Within sX-LDA, a freestanding sheet of ordered MoTe1.25Se0.5S0.25 (remark: doubtful) is found to have an ionization energy of 5.37 eV.

A freestanding sheet of alpha-GaTe (1-layer) was studied in PBE0@PBE, where its ionization energy equals 5.66 eV. When GaTe (C2/m) is measured, the ionisation energy is 4.95 eV.

Te-site Po (Po_Te) in a sheet of Se6TeTi2 (on 1 of 5 sublattice sites) was studied in HSE06, where its ionization energy equals 5.88 eV.

the BeCd2MgTe4(010) surface (space group Cm, no. 8) (6.6 Å thick) was studied in HSE06, where its ionization energy equals 5.85 eV.

A freestanding sheet of ordered Hf0.75Ti0.25SSe was studied in r2SCAN, where its ionization energy equals 6.05 eV.

Within HSE06, the Cl6CsV(010) surface (space group C2/m, no. 12) (13.8 Å thick) is found to have an ionization energy of 7.96 eV.

Within r2SCAN, a freestanding sheet of ordered MoS0.5Se0.5Te (space group C2/m, no. 12) (1-layer) (remark: doubtful) is found to have an ionization energy of 5.90 eV.

the ordered In0.4Al0.6As(010) surface (space group Cm, no. 8) (6.2 Å thick) was studied in mBEEF, where its ionization energy equals 5.62 eV.